low-cristobalite SiO2(101) carrying 4.9 single (Q³) SiOH groups per 100 Å², reaction O-H* + SiH2(NEt2)2 → O-SiH(NEt2)2* + H2 (first ligand exchange), slab area 1.63 nm² per cell by HSE06-D3(BJ)//r²SCAN+rVV10 -> computed thin-slab E_g including surface states prior to reaction 7.75 eV, E_HOMO − E_vac of the slab before the reaction step -9.20 eV, vacuum-referenced LUMO level of the slab prior to the reaction -1.44 eV, computed gap between the highest occupied and lowest unoccupied levels of the thin slab at the transition state (surface states included) 4.89 eV, computed E_gap (thin slab, incl. surface states, after reaction, any gas product removed) 4.98 eV, highest occupied level of the slab relative to the vacuum level after the reaction and removal of any gaseous product -5.84 eV